Calculated properties

compound	space group	system	functional	remark	calculated energy band gap [eV]	measured
trigonal Ba3FeSb2O6(10-10)	P-3m1, trigonal	10.0 Å thick layer	DFT-r2SCAN	not the ground state	0.00	-
PbO	P212121	(100) surface, 7.9 Å film	DFT (LDA)	-	1.60	bulk PbO (litharge (α, tetragonal), P4/nmm): band gap = 1.9 eV
tetragonal ordered CoGa0.8Al0.2(101)	P4/mmm, tetragonal	8.3 Å thick layer	DFT-r2SCAN	doubtful: the cell isn't fully relaxed	0.00	-
cubic AgInSn(110)	F-43m, cubic	7.0 Å thick layer	DFT-HSE06	-	0.00	-